First-principles data

Calculations on neutral Nb_Au in tetragonal Au₂Nb₅ (No. 139) (supercell size: 35 atoms) with optB88-vdW yield a density of states within about 0.4 eV of the Fermi level of 0.936 states/eV per atom.
With r²SCAN+SOC, we obtain for orthorhombic MoNbHf₄N₆ (No. 38) a density of states within about 0.4 eV of the Fermi level of 0.303 states/eV per atom.
Calculations on a neutral Ca vacancy (next to 7 Au, 4 Ca and 5 Si) in Ca4Au5Si3 (Cm) (36-atom cell) with r2SCAN meta-GGA (remark: doubtful: the average over energy may be far from the value at the Fermi level itself, and can even change the other way) yield a density of states within about 0.4 eV of the Fermi level of 0.331 states/eV per atom.
With HISS, we obtain for ZrIrSn (P-62c) a density of states within about 0.4 eV of the Fermi level of 0.238 states/eV per atom.
Calculations on neutral V_Ta in orthorhombic Mo₂TaSi₆ (No. 21) (supercell size: 36 atoms) with DFT (PBEsol) yield a density of states within about 0.4 eV of the Fermi level of 0.317 states/eV per atom.
Calculations on Ga_Zn (14-fold site) in tetragonal Zn₄NiRh₃ (No. 123) (25% Ga doping) with r2SCAN meta-GGA yield a density of states within about 0.4 eV of the Fermi level of 0.430 states/eV per atom.
With DFT (PBEsol), we obtain for neutral Si_Pt (site 2 of 3) in tetragonal Pt₄Y₂Ge₃Si (No. 115) (supercell size: 30 atoms) a density of states within about 0.4 eV of the Fermi level of 0.381 states/eV per atom.
With WC, we obtain for cubic Cu₅Sc (No. 216) a density of states within about 0.4 eV of the Fermi level of 0.537 states/eV per atom.
With TPSS, we obtain for ZrTa2Ge6 (C222) a density of states within about 0.4 eV of the Fermi level of 0.279 states/eV per atom.
With rev-vdW-DF2, we obtain for monoclinic GaPt₂Si (No. 11) a density of states within about 0.4 eV of the Fermi level of 0.237 states/eV per atom.
With r2SCAN meta-GGA, we obtain for neutral Sn_Pt (next to 3 Pt and 3 Sn) in trigonal SnInPt₄Ba₂ (No. 164) (supercell size: 32 atoms) a density of states within about 0.4 eV of the Fermi level of 0.408 states/eV per atom.
With r²SCAN-L, we obtain for monoclinic Zr₂HfSe₃Te₃ (No. 8) a density of states within about 0.4 eV of the Fermi level of 0.208 states/eV per atom.